diamond-cubic germanium, nitrogen–indium complex (N_Ge–In_Ge), at the measured lattice, charge -1, spin 1/2, about C3v symmetry, nucleus: Ge with 4 Ge at 2.45 to 2.46 Å, 8.27 Å from the atom with the most spin, mean of 6 alike / r²SCAN on HSE06 geometries (remark: the cell is far too small for this state; sensitive to the k-mesh) / net spin within the atom's Voronoi cell 0.009 electrons
hexagonal boron nitride, silicon–silicon complex (Si_B–Si_B), at the measured lattice, charge +1, spin 1/2, about C1 symmetry, nucleus: Si with 4 N at 1.65 to 1.93 Å, part of the defect, 2.81 Å from the atom with the most spin / PBEsol on HSE06 geometries / net spin within the atom's Voronoi cell 0.006 electrons
baddeleyite-type hafnium dioxide, hydrogen–tungsten complex (H_i–W_Hf), charge +1, spin 1, about C1 symmetry, nucleus: Hf with 7 O at 2.04 to 2.25 Å, 3.36 Å from the atom with the most spin, the lower in isotropic coupling's size of 2 such / r²SCAN on HSE06 geometries / net spin within the atom's Voronoi cell 0.005 electrons
monoclinic zirconium oxide, vacancy–titanium complex (Va_O–Ti_Zr), charge +1, spin 1/2, on the O site with 3 Zr at a mean 2.09 Å, about C1 symmetry, nucleus: Zr with 7 O at 2.07 to 2.31 Å, 3.34 Å from the atom with the most spin / r²SCAN on HSE06 geometries / net spin within the atom's Voronoi cell 0.005 electrons
diamond cubic elemental silicon, gallium–gold complex (Ga_Si–Au_Si), charge +1, spin 1/2, about Cs symmetry, nucleus: Au with 3 Si at 2.42 to 2.44 Å and 1 Ga at 2.64 Å, part of the defect, 2.42 Å from the atom with the most spin / DFT-HSE06 / net spin within the atom's Voronoi cell 0.159 electrons / N_s↑ − N_s↓ in the atom's PAW sphere -0.004 electrons / p-orbital spin population in the atom's PAW sphere 0.083 electrons / d-orbital spin population in the atom's PAW sphere 0.027 electrons
4H-SiC (space group P63mc), F on C's site next to Sc on Si's site, 4H polytype, charge +1, spin 1/2, on the hexagonal site of C and the quasi-cubic site of Si, about Cs symmetry, nucleus: Si with 3 C at 1.85 to 1.86 Å, with the most spin / r²SCAN on HSE06 geometries / net spin within the atom's Voronoi cell 0.437 electrons
HfZrO4 (space group Pc), W on Hf's site next to Y on Hf's site, polar orthorhombic phase, Hf and Zr in alternate (001) planes, charge 0, spin 1/2, about C1 symmetry, nucleus: Zr with 7 O at 2.02 to 2.27 Å, 3.41 Å from the atom with the most spin / DFT-HSE06 / net spin within the atom's Voronoi cell 0.007 electrons / N_s↑ − N_s↓ in the atom's PAW sphere 0.002 electrons / d-orbital spin population in the atom's PAW sphere 0.005 electrons
rutile stannic oxide (space group P42/mnm), zinc–tantalum complex (Zn_Sn–Ta_Sn), charge +1, spin 1, about C1 symmetry, nucleus: Sn with 6 O at 2.01 to 2.15 Å, 2.15 Å from the atom with the most spin, mean of 2 alike / PBEsol on HSE06 geometries (remark: not a gapped ground state in this method) / net spin within the atom's Voronoi cell -0.006 electrons
zircon-type hafnium orthosilicate, titanium substitutional on hafnium (Ti_Hf), charge -2, spin 1, about Cs symmetry, nucleus: Hf with 8 O at 2.06 to 2.36 Å, 3.51 Å from the atom with the most spin / DFT-HSE06 / net spin within the atom's Voronoi cell 0.004 electrons / d-orbital spin population in the atom's PAW sphere 0.004 electrons
zincite (zinc(II) oxide), vacancy–silver complex (Va_Zn–Ag_Zn), charge 0, spin 1/2, about Cs symmetry, nucleus: Ag with 4 O at 1.89 to 2.29 Å, part of the defect, 4.58 Å from the atom with the most spin / PBEsol on HSE06 geometries (remark: not a gapped ground state in this method) / net spin within the atom's Voronoi cell -0.003 electrons
β-Ga2O3 (space group C2/m), Te on O's site, charge +1, spin 1/2, on the O site with 3 Ga at a mean 1.91 Å, about Cs symmetry, nucleus: Te with 4 Ga at 2.51 to 3.11 Å and 2 O at 2.74 Å, part of the defect and with the most spin / DFT-HSE06 (remark: this charge is never the stable one) / net spin within the atom's Voronoi cell 0.559 electrons / N_s↑ − N_s↓ in the atom's PAW sphere 0.021 electrons / p-orbital spin population in the atom's PAW sphere 0.494 electrons / d-orbital spin population in the atom's PAW sphere 0.002 electrons
cubic yttrium(III) oxide (space group Ia-3), zirconium–fluorine complex (Zr_Y–F_O), charge +1, spin 1/2, on the Y site with 6 O at a mean 2.28 Å, about C1 symmetry, nucleus: Zr with 5 O at 2.06 to 2.25 Å, part of the defect and with the most spin / DFT-HSE06 / net spin within the atom's Voronoi cell 0.468 electrons / N_s↑ − N_s↓ in the atom's PAW sphere 0.057 electrons / p-orbital spin population in the atom's PAW sphere 0.001 electrons / d-orbital spin population in the atom's PAW sphere 0.246 electrons / f-projected spin magnetization within the atom's PAW sphere 0.001 electrons
quartz (silicon dioxide) (space group P3221), potassium–carbon complex (K_i–C_O), charge +1, spin 1, about C1 symmetry, nucleus: Si with 3 O at 1.59 to 1.63 Å and 1 C at 1.82 Å, 1.82 Å from the atom with the most spin / DD-PBE0 on HSE06 geometries / net spin within the atom's Voronoi cell 0.033 electrons